According to r2SCAN+rVV10, GaN(0001) after 1.0 HF per nm² adsorb on a surface having three Ga–NH2 and one Ga–NH3 per four top-layer Ga atoms (1.05 nm² surface cell) (remark: from a provisional projection; the polar slab has an unscreened field) has a mean H-N ICOHP (added H bonded to 1 N) of -8.78 eV and a mean H-N bond order ICOBI (added H bonded to 1 N) of 0.90. According to r2SCAN+rVV10, AlN(0001) after 2.0 HCl per nm² adsorb on a surface having three Al–OH and one Al–H2O per four top-layer Al atoms (1.00 nm² surface cell) (remark: a rebuilt layer, which a real surface needn't reach; from a provisional projection; the polar slab has an unscreened field; the starting surface has a lower form) has a mean H-N ICOHP (added H bonded to 1 N) of -9.05 eV and a mean H-N bond order ICOBI (added H bonded to 1 N) of 0.81.